Computed values

## Cu (Fm-3m), adsorbed atomic S on the (100) surface, unreconstructed, with the step along [011], on the vicinal (9 -1 1) surface with terraces 11.4 Å wide, one S per 7.6 Å of step, with S at the step, bonded to 2 Cu of the step's edge and 2 Cu of the terrace
PBEsol results
remark: converged only to about 0.04 eV
WF shift vs. the pristine surface: 0.26 eV